Computed values

With r2SCAN, we obtain for Fe4PdNi7 (P-1) a unit-cell parameter a of 4.409 Å, a unit-cell parameter b of 5.037 Å and a c-axis length of 6.627 Å.

Calculations on W2NiIr3Co2 (Pm) with PBEsol yield a density ρ of 17.93 g/cm^3, an average nearest-neighbor distance of 2.564 Å, a unit-cell parameter a of 5.276 Å, a unit-cell parameter b of 4.250 Å, a c-axis length of 5.302 Å and a β (conventional cell) of 119.2 °.

With r2SCAN, we obtain for Ti2Cu3NiAl2 (Pn-3m) a volume of 13.1 Å³/atom.

With LDA, we obtain for a Mn atom occupying a Pt lattice site (site 3 of 3) in Pt5Pd2Zn (Pbam) (doped with 10% manganese) a near-Fermi-level density of states (DOS, window half-width ≈ 0.4 eV) of 0.996 states/eV per atom, a spin polarisation of the electronic states near the Fermi level of 6.18 %, a total magnetic moment per cell of 4.383 μ_B and a maximum site-projected spin moment of 3.567 μ_B.